| Compound | System | Functional | Remark | Solute binding energy at the most stable site relative to a substitutional site in bulk Mo, negative if bound [eV] |
|---|---|---|---|---|
| La segregant at the Σ3 (112)[1$\bar{1}$0] STGB in bcc Mo | area per solute atom of 0.73 nm² | r2SCAN | this method missed its lab check | -0.53 |